Calculated properties

At the r²SCAN level, SbO$_5$P (space group C2/c, no. 15) shows a net magnetization of 0.0 μ_B/atom. At the r2SCAN+U level, OsNiO$_4$ (space group I4$_1$md, no. 109) shows a max. atomic moment of 1.57 μ_B, a net magnetization of 0.01 T and a modulus of the electron spin polarization P(E$_F$) of 22 %.